Calculations on SnNi₂Ba₂SbGe₄ (Amm2) with HSE03+SOC yield an atomic volume of 22.1 Å3/atom. Calculations on Sc5Ir (C2/m) with GGA-PBEsol yield a lowest zone-center optical phonon frequency (negative if imaginary) of 92.93 cm^-1. With HSE06, we obtain for InAlB₂PAs₃ (Cm) a theoretical band gap of 0.85 eV. Calculations on YLiCl₄ (C2/m) (uniaxially strained by +1% along [010]) with rVV10 yield an E_strained − E_unstrained of 0.363 meV/atom and a uniaxial stress (tension positive) of 0.467 GPa. Calculations on NaK₂N₉ (C2/m) with HSE06 yield an effective mass of electrons of 1.06 m₀. Calculations on SnMn₂CdO₆ (R3) with r²SCAN yield a formation energy from the elements of -1.83 eV atom⁻¹. With PBEsol+DMFT, we obtain for RuHfI₆ (P3̄1m) (under biaxial strain of -1.5% in the (0001) plane) a theoretical band gap of 1.33 eV. With GGA-PBEsol, we obtain for GaLu₂Te (R3̄m) an elastic Debye temperature θD of 213.5 K. With GGA-PBEsol, we obtain for RhAsTe (P2₁3) a theoretical band gap of 0.52 eV. With HSE06, we obtain for GaCo₂Y₃ (P4/mmm) (under biaxial strain of -1.5% in the (001) plane) a theoretical band gap of 0.00 eV. With GGA-PBEsol, we obtain for AlGa₄Sb₃As₂ (Imm2) an atomic volume of 26.2 Å3/atom. With r²SCAN, we obtain for FeSc₃O (Pm3̄m) a net magnetic moment μ of 0.23 Bohr magnetons per atom.